Simulation summary

SG4 run on CuTiGe in I4/mmm finished: density of states within about 0.4 eV of the Fermi energy = 0.435 states/eV per atom
HSE06 hybrid DFT run on (11-20) La2PtAl surface in R3m, t_film = 6.8 Å finished: calculated band-gap energy = 0.00 eV
SevenNet-0+D3(BJ) (machine-learned potential) run on Ba2ZnO2Cl2 in C2/m, Cd substitutional on Zn, 1 out of 6 finished: substitution energy E_sub = 0.76 eV
HSE06 hybrid DFT run on (11-20) Ga3BN2P2 surface in P3m1, t_film = 5.0 Å finished: calculated band-gap energy = 1.87 eV
r2SCAN meta-GGA run on Co2Hf3Ge4 in C2/m, (010) surface, 4.0 Å film finished: work function Φ = 4.55 eV
r²SCAN-L run on Pb3Sn2HgSe6 in P-1 finished: density of states within about 0.4 eV of the Fermi energy = 0.154 states/eV per atom
GW (G₀W₀@r²SCAN) run on rhombohedral BiAlO3 in R3c, Cr substituting for Al, 1 in 8 finished: calculated widest gap in the density of states around E_F = 3.097 eV, calculated HOMO-LUMO gap = 3.097 eV
HISS run on Rb3NbSe2Te2 in Fmm2 finished: compression modulus = 13 GPa